Calculated properties

| crystal | symmetry | theory | compression modulus [GPa] |
|---|---|---|---|
| Yb3Mg3Ga2Ge | P-62m | DFT (r2SCAN) | 52 |